Simulation summary

* chalcopyrite BeSiAs₂: a fit to the RPA's screening (on r2SCAN's bands) screening wavenumber 1.24 Å⁻¹
* CaMg₂As₂ [P-3m1]: a fit to the RPA's screening (on r2SCAN's bands) screening wavenumber 1.17 Å⁻¹
* MgAl₂SiN₄ [I-42m]: a fit to the RPA's screening (on r2SCAN's bands) screening wavenumber 1.40 Å⁻¹
* CdAlBiTe [R3m]: a fit to the RPA's screening (on r2SCAN's bands) screening wavenumber 1.11 Å⁻¹
* wolframite InTaO₄: a fit to the RPA's screening (on r2SCAN's bands) screening wavenumber 1.43 Å⁻¹
* SrAl₄O₇ [C2/c]: a fit to the RPA's screening (on r2SCAN's bands) screening wavenumber 1.36 Å⁻¹
* HgZn₂Se₃ [Cc]: a fit to the RPA's screening (on r2SCAN's bands) screening wavenumber 1.20 Å⁻¹
* wurtz-stannite Cu₂CdSiSe₄: a fit to the RPA's screening (on r2SCAN's bands) screening wavenumber 1.23 Å⁻¹
* scheelite-type SrMoO₄ [I4₁/a]: a fit to the RPA's screening (on r2SCAN's bands) screening wavenumber 1.39 Å⁻¹
* β-Sr₂SiO₄: a fit to the RPA's screening (on r2SCAN's bands) screening wavenumber 1.42 Å⁻¹
* Sc3GaO6 [R-3]: a fit to the RPA's screening (on r2SCAN's bands) screening wavenumber 1.45 Å⁻¹
* Ag₂InGaTe₄ [I-4]: a fit to the RPA's screening (on r2SCAN's bands) screening wavenumber 1.15 Å⁻¹
* BaC₄O₄ [I4/mcm]: a fit to the RPA's screening (on r2SCAN's bands) screening wavenumber 1.33 Å⁻¹
* Mg₃ZnS₄ [P-43m]: a fit to the RPA's screening (on r2SCAN's bands) screening wavenumber 1.21 Å⁻¹
* Bi₂Se₂S [Pnma]: a fit to the RPA's screening (on r2SCAN's bands) screening wavenumber 1.20 Å⁻¹
* Li₃MoO₄ [P-1]: a fit to the RPA's screening (on r2SCAN's bands) screening wavenumber 1.40 Å⁻¹
* Mg₂TeS [R3m]: a fit to the RPA's screening (on r2SCAN's bands) screening wavenumber 1.13 Å⁻¹
* zinc-blende CdS [F-43m]: a fit to the RPA's screening (on r2SCAN's bands) screening wavenumber 1.23 Å⁻¹
* wurtz-stannite Ag₂HgGeS₄ [Pmn2₁]: a fit to the RPA's screening (on r2SCAN's bands) screening wavenumber 1.24 Å⁻¹
* K₂TeS₂ [Cmc2₁]: a fit to the RPA's screening (on r2SCAN's bands) screening wavenumber 1.16 Å⁻¹
* Ag₂ZnSiSeS₃ [Cm]: a fit to the RPA's screening (on r2SCAN's bands) screening wavenumber 1.28 Å⁻¹
* 2H-CuAlO2 [P63/mmc]: a fit to the RPA's screening (on r2SCAN's bands) screening wavenumber 1.40 Å⁻¹
* orthorhombic MgGeN₂: a fit to the RPA's screening (on r2SCAN's bands) screening wavenumber 1.36 Å⁻¹
* KAsO₃ [P-1]: a fit to the RPA's screening (on r2SCAN's bands) screening wavenumber 1.32 Å⁻¹